Simulation summary

Rb2KBi3O9 (P4/mmm)
functional: r²SCAN, from the Fermi surface
average unscreened plasma frequency: 2.47 eV

TaAlB4 (P6/mmm)
functional: r²SCAN, from the Fermi surface
average unscreened plasma frequency: 4.91 eV